HfSi on SiGe(001) was studied in r2SCAN with HSE06 band edges, where its Schottky barrier height for electrons equals 0.617 eV and its Schottky barrier height for holes equals 0.417 eV.